Simulation summary

| Formula | Space group | Functional | Remark | Total-energy difference E − E_R$\bar{3}$c [meV/atom] |
|---|---|---|---|---|
| CO2 | Fm-3m | HISS | doubtful: it includes the strain energy of another functional's geometry | 4666 |